Calculated properties

* amorphous InGaZnO4, Zn atom (bonded to 3 O and 1 H; to 4 O without the defect; 1.73 Å from the defect) at interstitial H (charge -1; as H on metal; nearest metals Zn at 1.7 Å, Zn at 1.7 Å, Zn at 2.6 Å, Zn at 2.8 Å and Zn at 3.3 Å): r²SCAN (remark: not checked against measurements; a learned potential made the glass; usually not the lowest form at this charge; includes a lasting rearrangement of the glass; without the cell's charged background, about 0.2 eV higher per unit of positive charge; with the core hole its sign may differ) initial-state Zn 1s binding energy relative to the average for zinc in the defect-free film 0.33 eV, initial-state Zn 1s core-level binding energy shift relative to the same atom in the defect-free structure 0.43 eV